r2SCAN+rVV10 run on CoCl2(10-14), ligand transfer Cl* + Al(CH3)3 → CH3* + AlCl(CH3)2, which hands CH3 to a top Co atom (originally bonded to 5 Cl), 1.49 nm² cell finished: interatomic C-Co distance in the activated complex (bond made by the reaction) = 2.00 angstrom, interatomic Al-Cl distance in the activated complex (bond made by the reaction) = 2.23 angstrom, Al-C separation at the saddle point (bond broken in the reaction) = 3.07 angstrom, Cl-Co interatomic distance at the saddle point, shorter of two bonds the reaction breaks = 2.45 angstrom, r‡(Cl-Co), longer of two cleaved bonds = 2.74 angstrom, lower bound on the imaginary-mode wavenumber of the transition state = 94 cm^-1